{"formula": "Ge1 Ni1 Si1", "sg": "Pnma", "xc": "DFT-r2SCAN", "density of electronic states g(E) within roughly 0.4 eV on either side of the Fermi level [states/eV per atom]": 0.298}
{"formula": "Sb2Te3", "sg": "I41md", "xc": "DFT-PBEsol", "crystal density [g/cm^3]": 6.201, "average distance from each atom to its closest neighbor [Å]": 2.912, "unit-cell parameter a [Å]": 7.234, "lattice parameter c [Å]": 12.82, "mean Sb-site bond distance (CN = 4) [Å]": 2.976, "observed": "Sb2Te3 (trigonal, R-3m): density 6.47 g/cm³"}